Within PBEsol, a neutral missing tungsten atom in WNbS₂Se₂ (space group P3m1) (24-atom cell, from the pure elements) (remark: doubtful: it includes the strain energy of another functional's geometry) is found to have a formation energy of 5.18 eV. A neutral Ag vacancy in BaAgBi (space group P63/mmc) (24-atom cell, from the pure elements) was studied in PBE (remark: doubtful: it includes the strain energy of another functional's geometry), where its formation energy equals 0.43 eV.